Calculated properties

Cu5AgW2Ti2 (No. 99) by DFT-PBEsol => formation energy 0.11 eV/atom